Computed values

| crystal | symmetry | system | functional | result |
|---|---|---|---|---|
| O9 Pb3 Ti1 Zr2 | Amm2 | at 4 gigapascals | GGA-PBE | longest distance from O to its first shell of neighbours 2.145 Å; change in volume -3.279 % |
| ordered W0.5Mo0.5O3 | P2_1/m | -0.5% (001) biaxial strain | GGA-PBEsol | longest distance from O to its first shell of neighbours 1.898 Å; strain normal to the (001) plane 0.405 % |
| SnSi3O8 | Fmm2 | - | GGA-PBE | longest distance from O to its first shell of neighbours 1.642 Å |
| Al2 Lu1 O6 Sc1 | Pmma | at 6 gigapascals | GGA-PBE | longest distance from O to its first shell of neighbours 2.125 Å; change in volume -2.998 % |
| Ge1 O4 Ti1 | Cmmm | at 2.5 gigapascals | GGA-PBEsol | longest distance from O to its first shell of neighbours 1.976 Å; change in volume -1.075 % |
| ordered Hf0.5Zr0.5O2 | Pc | at 16 gigapascals | r2SCAN meta-GGA | longest distance from O to its first shell of neighbours 2.219 Å; change in volume -8.991 % |
| Cd3 Ge1 In2 O8 | Cm | uniaxial [100] strain of -2% | DFT-LDA | longest distance from O to its first shell of neighbours 2.215 Å; mean transverse strain 0.804 % |
| ordered Hf0.5Ti0.5O2 | Pc | -0.5% (001) biaxial strain | GGA-PBE | longest distance from O to its first shell of neighbours 2.180 Å; strain normal to the (001) plane 0.492 % |
| Ge3 Hf1 O8 | Immm | - | GGA-PBEsol | longest distance from O to its first shell of neighbours 2.039 Å |
| H2PbAlO2F3 | P-1 | +2.4% biaxial strain in the (001) plane | GGA-PBE | longest distance from O to its first shell of neighbours 0.981 Å; strain normal to the (001) plane -1.397 % |
| Au1 H2 Na1 O2 | Pm | at 4 gigapascals | GGA-PBEsol | longest distance from O to its first shell of neighbours 0.994 Å; change in volume -7.377 % |
| TiV2NbO8 | Cmmm | - | GGA-PBE | longest distance from O to its first shell of neighbours 2.028 Å |